First-principles data

tetragonal AgCo3Ru2 [P4/mmm] / r2SCAN-L / spin polarisation near the Fermi level: -22.48 % / largest spin moment on one atom: 1.563 μB